Computed values

compound & space group & functional & formation energy per atom [eV/atom] & expt. \\
\hline
MgGa2Te2Se2 & P1 & r²SCAN & -0.76 & - \\
hexagonal zirconium monoxide & - & r²SCAN & -2.90 & - \\
BiInTeSe$_2$ & No. 160 & HSE06+D3 & -0.47 & - \\
Nd$_2$SbTe & No. 123 & r2SCAN+rVV10 & -1.61 & - \\
La6LuGa & Fm-3m & PBEsol & -0.11 & - \\
LaBi$_2$O$_4$Cl & No. 123 & r²SCAN & -2.18 & - \\
tricalcium phosphate & No. 166 & r²SCAN & -3.12 & Ca3(PO4)2 (β, R3c): formation enthalpy = -4120.8 kJ/mol (single crystal, 298 K) \\
Cs$_3$KHBr$_5$ & No. 176 & r2SCAN+rVV10 & -1.70 & - \\